HSE06 predicts that ordered Al0.8In0.2P0.4Sb0.6 [Imm2, orthorhombic] (ε_[001] = -0.75%, uniaxial) has a lattice parameter a of 4.208 angstrom, a unit cell dimension b of 21.17 angstrom, a unit cell dimension c of 5.926 angstrom, a mass density of 4.090 g cm⁻³, a mean NN distance of 2.487 angstrom and a shortest center-to-vertex distance in the Al coordination polyhedron of 2.371 angstrom.

r2SCAN predicts that GaNiRu2Zr4 [R-3m, rhombohedral] (ε_[0001] = +1.6%, uniaxial) has a lattice parameter a of 4.602 angstrom, a unit cell dimension c of 23.04 angstrom, a mass density of 8.197 g cm⁻³, a mean NN distance of 2.798 angstrom, a shortest center-to-vertex distance in the Ga coordination polyhedron of 2.860 angstrom and a maximum first-shell bond length around gallium of 3.275 angstrom.

HSE06+D3 gives elemental fluorine [Fmmm, orthorhombic] a lattice parameter a of 3.283 angstrom, a unit cell dimension b of 5.299 angstrom, a unit cell dimension c of 7.334 angstrom, a mass density of 1.978 g cm⁻³, a mean NN distance of 1.389 angstrom and a shortest center-to-vertex distance in the F coordination polyhedron of 1.389 angstrom. Experimentally, F2 (solid) has a density of 1.9 g/cm³.

r2SCAN gives ordered RuNi3Si1.5Ge0.5 [Pm, monoclinic] (-0.5% isotropic strain within the (100) plane) a lattice parameter a of 5.612 angstrom, a unit cell dimension b of 3.594 angstrom, a unit cell dimension c of 6.920 angstrom, a mass density of 8.459 g cm⁻³, a mean NN distance of 2.295 angstrom and a shortest center-to-vertex distance in the Si coordination polyhedron of 2.218 angstrom.

r2SCAN gives GaAlNi2Ca [I-4m2, tetragonal] a lattice parameter a of 4.022 angstrom, a unit cell dimension c of 10.15 angstrom, a mass density of 5.140 g cm⁻³ and a mean NN distance of 2.528 angstrom.

r²SCAN+D3(BJ) gives SnTi2Hf2S10 [C2/m, monoclinic] (at 6 gigapascals) a lattice parameter a of 21.15 angstrom, a unit cell dimension b of 3.475 angstrom, a unit cell dimension c of 8.094 angstrom, a mass density of 5.221 g cm⁻³, a mean NN distance of 2.434 angstrom and a shortest center-to-vertex distance in the Sn coordination polyhedron of 2.497 angstrom.

r²SCAN+rVV10 predicts that SnMo2HfS8 [P2/m, monoclinic] (at 4 gigapascals) has a lattice parameter a of 5.912 angstrom, a unit cell dimension b of 3.419 angstrom, a unit cell dimension c of 11.12 angstrom, a mass density of 5.508 g cm⁻³, a mean NN distance of 2.465 angstrom and a ⟨d⟩ from the Hf site to its 6 NNs of 2.492 angstrom.

r2SCAN gives In4SiO8 [C2/m, monoclinic] (at 8 gigapascals) a lattice parameter a of 12.62 angstrom, a unit cell dimension b of 3.116 angstrom, a unit cell dimension c of 9.880 angstrom, a mass density of 6.563 g cm⁻³, a mean NN distance of 1.945 angstrom and a shortest center-to-vertex distance in the Si coordination polyhedron of 1.693 angstrom.